Calculated properties

hydroxylated α-Al<sub>2</sub>O<sub>3</sub>(0001) slab carrying 15.3 bridging OH groups per square nanometer of surface, F atom (bonded to 2 Al of the surface) of reacted SnF4 (split into F3HOSn (with OH from the slab, on O) and F (on Al)), adsorbed at an areal density of 0.73/nm² | PBEsol ΔSCF on r²SCAN+rVV10 geometries (remark: not checked against measurements; other products may be lower) | chemical shift ΔE<sub>b</sub> of the fluorine 1s binding energy relative to fluorine bonded to tin in SnF<sub>4</sub> vapour: -3.48 eV
amorphous HfO2 with 6.7 OH per nm², F atom (bonded to W, and to Hf of the surface) of intact adsorbed WF6, coverage 0.84 per nm² | PBEsol ΔSCF on r²SCAN+rVV10 geometries (remark: not checked against measurements; one small patch, and a learned potential made the glass; partly dissociated, with a bond stretched by over 18%; a bond of the surface opens) | chemical shift ΔE<sub>b</sub> of the fluorine 1s binding energy relative to fluorine bonded to tungsten in WF<sub>6</sub> vapour: -4.03 eV
bare W(110), F atom (in FS; bonded to S) of reacted SF6 (split into FS (on W) and 5 × F (on W)), coverage 0.88 per nm² | r²SCAN ΔSCF on r²SCAN+rVV10 geometries (remark: not checked against measurements; other products may be lower) | ΔBE(F 1s) vs. F bonded to S in SF<sub>6</sub>(g) (adsorbate-free surface work function Φ added): -7.13 eV | ΔBE_initial(F 1s) vs. F bonded to S in SF<sub>6</sub>(g), with Φ of the adsorbate-free surface added: -2.35 eV | final-state relaxation contribution to the F 1s chemical shift from fluorine bonded to sulfur in the free SF<sub>6</sub> molecule, vacuum-referenced by adding the adsorbate-free surface's work function: -4.78 eV
bare amorphous InGaZnO4, F atom (bonded to W, and to Zn of the surface) of intact adsorbed WF6, coverage 0.86 per nm² | r²SCAN ΔSCF on r²SCAN+rVV10 geometries (remark: not checked against measurements; one small patch, and a learned potential made the glass; partly dissociated, with a bond stretched by over 18%; a bond of the surface opens) | chemical shift ΔE<sub>b</sub> of the fluorine 1s binding energy relative to fluorine bonded to tungsten in WF<sub>6</sub> vapour: -2.09 eV | F 1s initial-state shift vs. W-bound F in WF<sub>6</sub>(g): -0.75 eV | final-state contribution to the F 1s core-level shift relative to F bonded to W in gas-phase WF<sub>6</sub>: -1.34 eV
bare (101) surface of anatase TiO<sub>2</sub>, F atom (bonded to 2 Ti of the surface) of reacted F2 (split into 2 × F (on Ti)), adsorbed at an areal density of 0.86/nm² | PBEsol ΔSCF on r²SCAN+rVV10 geometries (remark: not checked against measurements; other products may be lower) | chemical shift ΔE<sub>b</sub> of the fluorine 1s binding energy relative to fluorine bonded to fluorine in F<sub>2</sub> vapour: -6.67 eV
bare Mo(110), F atom (in F3Si; bonded to Si, and to Mo of the surface; one of 2 alike) of reacted SiF4 (split into F3Si (on Mo) and F (on Mo)), coverage 0.89 per nm² | PBEsol ΔSCF on r²SCAN+rVV10 geometries (remark: not checked against measurements; other products may be lower) | ΔBE(F 1s) vs. F bonded to Si in SiF<sub>4</sub>(g) (adsorbate-free surface work function Φ added): -4.04 eV
bare RuAl(110), F atom (in C2H6FSi; bonded to Si, and to Ru of the surface) of reacted SiMe3F (split into C2H6FSi (on Ru) and CH3 (on Ru)), coverage 1.00 per nm² | RPBE ΔSCF on r²SCAN+rVV10 geometries (remark: not checked against measurements; other products may be lower) | core-level F 1s binding-energy shift (relative to F bonded to Si in gaseous SiMe3F, after adding the adsorbate-free surface's work function): -2.10 eV
Ru(0001) (clean surface), F atom (bonded to C; F-C 1.34 Å; one of 3 alike) of intact adsorbed hexafluoroacetylacetone (enol), adsorbed at an areal density of 0.99/nm² | RPBE ΔSCF on r²SCAN+rVV10 geometries (remark: not checked against measurements) | core-level F 1s binding-energy shift (relative to F bonded to C in gaseous Hhfac, 1.34 Å from its heavy neighbour, after adding the adsorbate-free surface's work function): -2.03 eV
diamond cubic silicon, complex of a F interstitial defect and a Ge substitutional (F<sub>i</sub>–Ge<sub>Si</sub>), charge -1, atom: F with 1 Si at 1.88 Å, part of the defect | r²SCAN ΔSCF (remark: such values missed their lab check, which had only other elements; one k-point can split like atoms by about 0.3 eV) | F 1s core-level binding energy shift relative to interstitial F in charge state +1: -4.60 eV | initial-state contribution to the F 1s core-level shift relative to interstitial F in charge state +1: -3.86 eV | core-hole screening contribution to the F 1s binding-energy shift with respect to the fluorine interstitial with charge +1: -0.74 eV
clean (010)-oriented NiSi surface (Pnma convention, b shorter than a and c), F atom (in F5W; bonded to W, and to Si of the surface) of reacted WF6 (split into F5W (on Si) and F (on Si)), adsorbed at an areal density of 0.89/nm² | RPBE ΔSCF on r²SCAN+rVV10 geometries (remark: not checked against measurements; the thin slab distorts; the surface is metastable, as it has a lower form; other products may be lower) | ΔBE(F 1s) vs. F bonded to W in WF<sub>6</sub>(g) (adsorbate-free surface work function Φ added): -2.62 eV
wurtzite gallium(III) nitride (P6<sub>3</sub>mc, hexagonal), complex of Sn at the Ga position and F at the N position (Sn<sub>Ga</sub>–F<sub>N</sub>), charge +1, atom: F with 3 Ga at 2.01 to 2.08 Å and 2 N at 2.56 Å, part of the defect | r²SCAN ΔSCF (remark: such values missed their lab check, which had only other elements) | F 1s core-level binding energy shift relative to substitutional F on the N site in charge state +2: -1.33 eV | initial-state term of ΔE<sub>B</sub>(F 1s) (reference: F on the N site, defect charge +2): -1.40 eV | final-state screening term in ΔE<sub>B</sub>(F 1s) relative to F_N(q = +2): 0.07 eV
a-SiO<sub>2</sub> (4.1 Si-CH<sub>3</sub>/nm²), F atom (bonded to Si of the surface) of reacted hexafluorobutadiene (split into C5H3F5 (with CH3 from the slab, with no bond to the surface) and F (on Si)), adsorbed at an areal density of 0.69/nm² | r²SCAN ΔSCF on r²SCAN+rVV10 geometries (remark: not checked against measurements; one small patch, and a learned potential made the glass; other products may be lower) | F 1s core-level shift relative to F bonded to C in gas-phase C<sub>4</sub>F<sub>6</sub> (heavy-atom neighbor at 1.35 Å): -1.36 eV | initial-state part of the F 1s shift (relative to F bonded to C in gaseous C4F6, 1.35 Å from its heavy neighbour): -1.01 eV | final-state (screening) part of the F 1s shift (relative to F bonded to C in gaseous C4F6, 1.35 Å from its heavy neighbour): -0.35 eV
ZrO<sub>2</sub>(-111) (monoclinic, clean surface), F atom (in C4F4; bonded to C, and to Zr of the surface) of reacted hexafluorobutadiene (split into C4F4 (on O and Zr) and 2 × F (on Zr)), adsorbed at an areal density of 0.75/nm² | PBEsol ΔSCF on r²SCAN+rVV10 geometries (remark: not checked against measurements; other products may be lower) | F 1s core-level shift relative to F bonded to C in gas-phase C<sub>4</sub>F<sub>6</sub> (heavy-atom neighbor at 1.31 Å): -3.22 eV
Ir(111) (clean surface), F atom (bonded to C) of intact adsorbed CF, adsorbed at an areal density of 0.98/nm² | r²SCAN ΔSCF on r²SCAN+rVV10 geometries (remark: not checked against measurements) | ΔBE(F 1s) vs. F bonded to H in HF(g) (adsorbate-free surface work function Φ added): -3.08 eV | ΔBE_initial(F 1s) vs. F bonded to H in HF(g), with Φ of the adsorbate-free surface added: 1.98 eV | final-state relaxation contribution to the F 1s chemical shift from fluorine bonded to hydrogen in the free HF molecule, vacuum-referenced by adding the adsorbate-free surface's work function: -5.06 eV
AlN(10-10) surface with every topmost Al capped by one NH<sub>2</sub> and every topmost N by one H, F atom (no bond to the surface; accepting 3 H bonds from N) of reacted HF (split into F (with no bond to the surface) and H (on N)), adsorbed at an areal density of 1.08/nm² | PBEsol ΔSCF on r²SCAN+rVV10 geometries (remark: not checked against measurements; other products may be lower) | chemical shift ΔE<sub>b</sub> of the fluorine 1s binding energy relative to fluorine bonded to hydrogen in HF vapour: -7.40 eV
β-Si3N4(0001) with 6.0 NH2 and 6.0 NH per nm², F atom (no bond to the surface; accepting 3 H bonds from N) of reacted ClF3 (split into ClF2 (with no bond to the surface) and F (on N)), coverage 0.67 per nm² | r²SCAN ΔSCF on r²SCAN+rVV10 geometries (remark: not checked against measurements; other products may be lower) | shift in fluorine 1s binding energy from the average for nonequivalent fluorine atoms bonded to chlorine in ClF<sub>3</sub> vapor: -5.64 eV | initial-state part of the F 1s shift (relative to F bonded to Cl in gaseous ClF3, the mean over its unlike such atoms): -4.09 eV | final-state (screening) part of the F 1s shift (relative to F bonded to Cl in gaseous ClF3, the mean over its unlike such atoms): -1.55 eV